Computed values

tetragonal BaSc2O2 (I4/mmm) (temperature: 1200) was studied in PET-MAD corrected by r²SCAN+rVV10, by classical dynamics at 300 K, where its linear thermal expansion at 300 K in dynamics under a potential corrected by DFT equals 12.5 10⁻⁶/K.